- Al₉Pt₂La [#141]: DFT (r2SCAN) nearest-neighbour bond length d(Pt–Al) 2.59 angstrom, nearest-neighbour bond length d(La–Al) 3.36 angstrom
- BiPd₆Ca₁₂ [#204]: DFT (r2SCAN) formation energy per atom -0.6 eV atom⁻¹
- Ga₂IrLi [#225]: DFT (r2SCAN) Bader volume averaged over Li sites 3.1 Å^3, Bader volume averaged over Ir sites 23.7 Å^3, Bader volume averaged over Ga sites 14.0 Å^3
- ZnRhZr₄ [#97]: DFT (r2SCAN) CIE 1976 lightness 80, a* (CIELAB colour) 1, CIE b* 3, C* value in CIELAB color space 3
- Sn₃InNb₁₀Ta₂ [#47]: DFT (r2SCAN) n(In 5p) per atom summed over filled states 2.3, EF-referenced center of mass of the occupied In 5p partial DOS -2.44 eV, n(Sn 5s) per atom summed over filled states 1.2, EF-referenced center of mass of the occupied Sn 5s partial DOS -8.40 eV, n(Sn 5p) per atom summed over filled states 2.9, EF-referenced center of mass of the occupied Sn 5p partial DOS -3.27 eV
- Zn₂₃Zr₆As [#225]: DFT (r2SCAN) main component Vzz of the EFG tensor at Zr 2.53 ×10²¹ V/m², zirconium electric field gradient (EFG) asymmetry parameter 0.00, absolute value of the nuclear quadrupole coupling constant of zirconium 10.8 MHz, highest pure quadrupole resonance frequency of zirconium 3.23 MHz, main component Vzz of the EFG tensor at As 0.00 ×10²¹ V/m²
- Sr2Ni3Ge5 [Ibam]: DFT (r2SCAN) spectral extent of optical hyperbolicity 0.00 eV, average imaginary part of the interband relative permittivity (800–2500 nm) 38
- FeMg₁₀O₁₁ [#2]: r2SCAN+U Curie–Weiss temperature -1.2 K
- BiErBa₂O₆ [#12]: DFT (r2SCAN) effective hole mass parallel to b 2.3 m_0, hole effective mass along the c axis 2.3 m_0, hole effective mass perpendicular to the bc plane 3.1 m_0
- Al₂InAg₂ [#127]: DFT (r2SCAN) main component Vzz of the EFG tensor at Al 1.42 ×10²¹ V/m², aluminum electric field gradient (EFG) asymmetry parameter 0.15, absolute value of the nuclear quadrupole coupling constant of aluminum 5.03 MHz, highest pure quadrupole resonance frequency of aluminum 1.50 MHz
- HfNpS₄ [#12]: r2SCAN+rVV10 mh* (DOS) 9.7 m_0, effective DOS Nv (T = 300 K) 7.5e+20 cm⁻³, E(VB) − E(VB−1) in the spin channel of the valence-band maximum 0.01 eV
- RuAg₃Cl₂F₆ [#12]: DFT (r2SCAN) mean atomic volume 17 Å3/atom